Calculated properties

## (101)-oriented alpha-cristobalite SiO2 with 4.9 Q3 Si-OH surface sites per nm², band of the O-H stretch of hydrogen-bonded OH bonded to Hf and Si (one mode per cell) at the reacting site before the step O-HfBr3* + NH3 → O-HfBr2(NH2)* + HBr (earlier: HfBr4 binds at O-H and loses Br as HBr), 1.6 nm² surface cell
HSE06-D3(BJ) results
remark: not checked against measurements
per-cell infrared absorption intensity for light polarized normal to the surface: 0.0 km/mol